{"formula": "Al3BP2As2", "sg": "Pmm2", "xc": "GGA-PBE", "lowest q = 0 optical phonon frequency ν_opt (minus sign if imaginary) [cm^-1]": 76.42}